{"compound": "MgHgS2", "space_group": "I-42d, #122", "method": "DFT (r2SCAN)", "ordinary refractive index": 2.340, "n (E ∥ c)": 2.359}
{"compound": "In2Se3", "space_group": "I4_1md, #109", "method": "DFT (r2SCAN)", "ordinary refractive index": 2.316, "n (E ∥ c)": 2.247}
{"compound": "Ba2GeTe2F2", "space_group": "P-4m2, #115", "method": "r2SCAN and r2SCAN+rVV10", "ordinary refractive index": 2.682, "n (E ∥ c)": 2.238}
{"compound": "KSnAs", "space_group": "P6_3mc, #186", "method": "r2SCAN and r2SCAN+rVV10", "ordinary refractive index": 3.164, "n (E ∥ c)": 2.493}
{"compound": "YBiMg2O6", "space_group": "R3, #146", "method": "DFT (r2SCAN)", "ordinary refractive index": 2.066, "n (E ∥ c)": 2.012}
{"compound": "Li2CdGeO4", "space_group": "Pmn2_1, #31", "method": "DFT (r2SCAN)", "n_a": 1.845, "n (E ∥ b)": 1.770, "n (E ∥ c)": 1.826}
{"compound": "melilite-type La2Be2GeO7", "method": "DFT (r2SCAN)", "ordinary refractive index": 1.929, "n (E ∥ c)": 1.878}
{"compound": "SrBiO2(NO3)", "space_group": "Cm, #8", "method": "DFT (r2SCAN)", "RI for light linearly polarised in the direction θ = 2° (from z), φ = 180° (from x)": 1.789, "n (E ∥ b)": 1.844, "RI for light linearly polarised in the direction θ = 88° (from z), φ = 0° (from x)": 1.924}
{"compound": "ZnGa2Te2Se2", "space_group": "P1", "method": "r2SCAN and r2SCAN+rVV10", "RI for light linearly polarised in the direction θ = 90° (from z), φ = −177° (from x)": 2.792, "RI for light linearly polarised in the direction θ = 56° (from z), φ = 93° (from x)": 2.799, "RI for light linearly polarised in the direction θ = 34° (from z), φ = −87° (from x)": 2.912}
{"compound": "HgO", "space_group": "P3_221, #154", "method": "r2SCAN and r2SCAN+rVV10", "ordinary refractive index": 2.302, "n (E ∥ c)": 2.559, "experimental value": "HgO (phase not stated): refractive index 2.37 (at 589 nm, lower of two listed values); HgO (yellow, Pnma): refractive index 2.37"}
{"compound": "Ag2Al2SeS3", "space_group": "C2, #5", "method": "DFT (r2SCAN)", "RI for light linearly polarised in the direction θ = 71° (from z), φ = 0° (from x)": 2.289, "n (E ∥ b)": 2.354, "RI for light linearly polarised in the direction θ = 19° (from z), φ = 180° (from x)": 2.374}
{"compound": "AgInGeSe4", "space_group": "I-4", "method": "DFT (r2SCAN)", "ordinary refractive index": 2.655, "n (E ∥ c)": 2.678}
{"compound": "orthorhombic CsH2AsO4", "method": "DFT (r2SCAN)", "n_a": 1.549, "n (E ∥ b)": 1.571, "n (E ∥ c)": 1.540, "experimental value": "CsH2AsO4 (I-42d): refractive index 1.546 (at 632.8 nm, along c); CsH2AsO4 (tetragonal, I-42d): refractive index 1.572 (at 633 nm, in the basal plane)"}
{"compound": "CaLa2HfO6", "space_group": "R3, #146", "method": "DFT (r2SCAN)", "ordinary refractive index": 2.060, "n (E ∥ c)": 1.996}
{"compound": "ScIn(PO4)2", "space_group": "I-4m2, #119", "method": "DFT (r2SCAN)", "ordinary refractive index": 1.809, "n (E ∥ c)": 1.910}
{"compound": "CaPtTeO6", "space_group": "P312, #149", "method": "DFT (r2SCAN)", "ordinary refractive index": 2.189, "n (E ∥ c)": 1.777}